- the gas-phase protolysis Al(CH3CH(CH3)O)(CH3)2 + CH3SH → Al(CH3CH(CH3)O)(CH3S)(CH3) + CH4: ωB97X-D3(BJ) S(TS) − S(separated reactants) at 298 K and 1 bar on the singlet spin surface -187.1 J/(mol K), ZPE correction to the singlet barrier height measured from the isolated reactants 0.0 kJ/mol
- coherently strained Si0.5Ge0.5 on (001) silicon, Si vacancy (charge -1; spin moment 1 μB; 3.5 Å into the Si0.5Ge0.5 from the interface; nearest its centre are Si at 2.0 Å, Ge at 2.0 Å and Ge at 2.1 Å) in a stack: PBEsol on HSE06 geometries (remark: atoms' shifts narrowly missed their lab check; one small model of the interface) change in Ge 2p binding energy on introducing the defect (initial-state model, 2-atom average at 3.9 Å from the defect centre) -0.23 eV, initial-state Ge 2p binding energy shift due to the defect, for a single atom 4.4 Å from the defect centre -0.20 eV
- loss of one H atom from adsorbed HCHO to the Mo(110) surface, leaving HCO* and H*, at a CO precoverage of 12.5 per nm², 1.12 nm² cell: RPBE//rev-vdW-DF2 (remark: the barrier may be too high, as the path starts above the reactants' lowest state; any barrier to entering the layer is left out) apparent activation barrier, referenced to the gas-phase reactant 1.28 eV
- As lattice diffusion in face-centred cubic Ir: r2SCAN meta-GGA (remark: this method missed its lab check) activation energy of diffusion, Ea, with any defect formation energy included 2.98 eV